Computed values

Q: What does r2SCAN with HSE06 band edges give for interstitial Ta in ferroelectric LiNbO3 [R3c] (with the pure elements as reservoirs) (remark: a lower state may be missing; an unsure finite-size correction; the guest may have taken a host atom's site; not checked against measurements)?
A: The formation energy with Fermi level in mid gap is -6.75 eV and the most stable charge with Fermi level in mid gap is 5 e.

Q: What does RPBE give for fluorite-type cobalt disilicide [Fm-3m]?
A: The lattice constant a is 5.391 Å.
When it is measured, a = 5.376 Å (fluorite type).

Q: What does CCSD(T)//ωB97X-D3(BJ) give for the electron-impact fragmentation of IrF3(NH2) gas into the anion IrF3⁻ and the cation NH2⁺ (remark: not checked against measurements; a ground state's spin is unsure)?
A: The thermochemical threshold energy at 0 K is 11.22 eV.

Task: estimate the r2SCAN result for an O atom (bonded to 3 In and 1 Ga; 3.94 Å from the defect) (the higher in coupling of 2 such) at an O vacancy holding two H (charge +2; as one H on metal and a hydroxyl; the missing O was bonded to 4 In; nearest metals In at 2.1 Å, In at 2.3 Å, In at 2.6 Å, In at 2.6 Å and In at 3.3 Å) in amorphous InGaZnO_x (In/Ga/Zn molar ratio 4/2/3) (remark: such values missed their lab check; a learned potential made the glass).
Answer: quadrupole coupling C_Q of ¹⁷O 1.59 MHz and field-gradient asymmetry η 0.83

Q: What does RPBE give for a Mo adatom on Fe(100)?
A: The distance to the nearest Fe atom (at its lowest site) is 2.40 Å, the height above the clean surface's outermost atom (at its lowest site) is 1.30 Å, the Bader charge (at its lowest site) is 0.02 e and the magnitude of its Hirshfeld spin moment (at its lowest site) is 1.43 μB.

Task: estimate the LDA result for wurtzite AlN with Zr on 6.25% of the cation sites and compensating vacancies on 2.08% of the cation sites ((0001) film at +3% biaxial strain, one quasi-random Al44Zr3N48 cell, single domain) (remark: not checked against measurements).
Answer: piezoelectric constant e33 3.03 C/m², piezoelectric constant e31 -0.55 C/m², piezoelectric constant e15 -0.13 C/m² and piezoelectric constant e31,f of a clamped film -2.22 C/m²

Task: estimate the PBEsol result for the step along [011] on the Al-terminated (100) surface of nickel monoaluminide [Pm-3m] (unreconstructed, one layer high, from the vicinal (3 -1 1) surface with terraces 6.1 Å wide, lowest-energy edge termination in PBEsol at midway chemical potentials, whose least coordinated atom is Al with 7 neighbours, with 1 fewer Al atom per period than the crystal and its terraces would have, for the Al atom with 10 neighbours within 2.98 Å).
Answer: outward displacement from the bulk site (normal to the vicinal surface) 0.05 Å and mean change in its bond lengths from the bulk 0.3 %

Task: estimate the rev-vdW-DF2//r2SCAN+rVV10 result for the reaction [C2H3O2]* + Ru(EtCp)2 → EtCp* + [C2H3O2]Ru(EtCp)* (Ru(EtCp)2 = bis(ethylcyclopentadienyl)ruthenium) at a full inhibitor layer of acetic acid (bound by AcOH + OH* → C2H3O2* + H2O; 5.4 per nm²), less one molecule per cell, on amorphous Al2O3 surface with an OH density of 7.2 nm⁻² (1.11 nm² cell) (remark: not checked against measurements; from a constrained structure, not a true saddle; one patch of a glass that a learned potential made; the reference layer relaxed to a lower form; the slab has a lower form).
Answer: transition-state energy (relative to the separated reactants) 3.53 eV and activation barrier (from the adsorbed state) 4.32 eV

Task: estimate the HSE06 result for B_Al in ordered In0.125Al0.875N [Cm] (an ordered alloy, on the 4b site with 4 N neighbours at a mean 1.89 Å).
Answer: distance from the B atom to its nearest neighbour, N (charge +1) 1.50 Å, displacement of the B atom from the lattice site (charge +1) 0.56 Å, distance from the B atom to its nearest neighbour, N (charge 0) 1.61 Å and displacement of the B atom from the lattice site (charge 0) 0.04 Å

Q: What does r2SCAN+rVV10 give for the reaction SiH2Cl2(g) → SiH2Cl* + Cl* (dissociative adsorption; SiH2Cl goes to the Ge atom and Cl to the Si atom) at the two atoms of one dimer (bare Si and bare Ge) on H-terminated Si(001)-(2×1) except at the reaction site (2.36 nm² cell) (remark: not checked against measurements)?
A: The adsorption energy before reaction (negative if bound) is -0.43 eV and the reaction energy (from the separated reactants to the product) is -2.10 eV.

Task: estimate the r2SCAN (VASP) result for Sc on Si's site at the coherent twin boundary on (111) in Si [Fd-3m] (charge -1) (remark: not checked against measurements; a lower structure may be missing).
Answer: segregation energy (on the site nearest the fault plane, negative if bound) -0.037 eV and segregation energy (on the lowest site near the fault, negative if bound) -0.137 eV

Q: What does optB88-vdW//rev-vdW-DF2 give for AlH(N(CH3)3)* on W(110) (remark: the same calculation in rev-vdW-DF2 missed its lab check)?
A: The formation energy (against Al(s), CH4(g), NH3(g) and H2(g)) is -0.15 eV.

Task: estimate the r2SCAN+rVV10 result for antipolar orthorhombic (Pbca) Hf0.5Zr0.5O2 doped with 9.38 cat.% Si (stress-free, one quasi-random Zr15Hf14Si3O64 cell).
Answer: mean Bader charge of Si 3.28 e, mean Bader charge of Hf 2.73 e, mean Bader charge of Zr 2.69 e and mean Bader charge of O -1.38 e

Task: estimate the r2SCAN+rVV10//rev-vdW-DF2 result for the reaction CH3C(O)CHC(CH2)O* → CH2C(O)CHC(CH2)O* + H* on Ru(0001) (remark: the same calculation in rev-vdW-DF2 missed its lab check).
Answer: activation barrier from the adsorbed reactant 0.18 eV

Task: estimate the LDA result for perovskite SrTiO3 with 1 Hf for Ti in 4 formula units ((001) film at -2% biaxial strain, space group P4, pseudocubic axes a ≤ b) (remark: not checked against measurements; for one orientation of the dopants; the cell is polar, so this may be a frozen ferroelectric's response; omits the quantum motion that keeps real SrTiO3 non-polar; includes local shifts around the defects).
Answer: ionic polarization from formal charges 10.1 μC/cm²

Task: estimate the optB88-vdW//r2SCAN+rVV10 result for the reaction O-H* + SiMe2(tBu)(NMe2) → O-SiMe2(tBu)* + HNMe2 (SiMe2(tBu)(NMe2) = (tert-butyl)(dimethylamino)dimethylsilane) on methylated amorphous SiO2 (a model of SiOCH), with 2.8 Si-CH3 and 1.4 OH per nm² (1.45 nm² cell) (remark: not checked against measurements; one patch of a glass that a learned potential made; the slab may have a lower form).
Answer: reaction energy (from the separated reactants to the adsorbed products) -1.69 eV, reaction energy (from the separated reactants to the separated products) -1.14 eV and desorption energy of the gaseous product 0.55 eV